compound, space group, case, functional, remark, result
CsTlBr3, Pm-3m, -1.5% uniaxial strain along [110], PBE+D4, -, volume 39.4 Å³ per atom
ZrRuN2, No. 166, -, SevenNet-0+D3(BJ) (machine-learned potential), without LO-TO splitting, top optical phonon 381 cm⁻¹
ordered Si0.5Sn0.5, No. 156, -, MACE-MPA-0 (machine-learned potential), -, volume 27.3 Å³ per atom
Co3Cu3In2Bi2, No. 25, -, r2SCAN meta-GGA, -, net moment 0.29 μB per atom
AlInGa4As6, No. 8, "under biaxial strain of +3.6% in the (001) plane, other dimensions fixed", DFT (PBEsol), -, lowest optical phonon at the zone centre (negative if imaginary) 57.03 cm⁻¹
ordered Ga0.5Al0.5As, No. 156, -, r2SCAN meta-GGA, -, calculated band gap 1.21 eV
PdAuBi8, No. 21, [010] axis strained uniaxially by -0.75%, DFT (PBEsol), -, volume 28.2 Å³ per atom
Mn3Sn, No. 194, under biaxial strain of -1% in the (0001) plane, DFT (PBEsol), -, net moment 1.24 μB per atom